Simulation summary

| Compound | Case | Theory | Remark | Result |
|---|---|---|---|---|
| gaseous ClOF⁺ | doublet, cation of: fluorooxochlorine | ωB97X-D3(BJ) | - | interatomic distance d(Cl-O) 1.433 Å; interatomic distance d(Cl-F) 1.552 Å; bond angle ∠(F–Cl–O) 110 degrees |
| CCHCHCHO* + O* → CCHCHCO* + OH* step on the (110) surface of W | - | optB88-vdW//rev-vdW-DF2 | not checked against measurements | reaction energy E_rxn, non-interacting separate adsorbates 0.67 eV |
| interstitial H at the metastable form of the coincidence interface of Si-terminated NiSi2(111) with N-terminated TiN(111) | one solute atom per 0.88 nm², matched at 7:12 surface cells, rotated by 10.9°, TiN strained by -2.8% and -2.8% | RPBE | the same calculation in r2SCAN missed its lab check; an idealized interface, with no sites tried inside the TiN; the clean interface may be only metastable; the conductor would break within itself first; the fracture surfaces are metastable | change in Griffith work of interfacial separation per solute atom (Rice-Wang, negative if embrittling), solute on the NiSi2 fracture surface -0.26 eV |
| gas-phase reaction Zr(N(CH3)2)3Cp → Zr(CH3NCH2)(N(CH3)2)Cp + HN(CH3)2 | - | optB88-vdW//PBE0-D3(BJ) | not checked against measurements | reaction enthalpy at 298 K 208.4 kJ mol⁻¹ |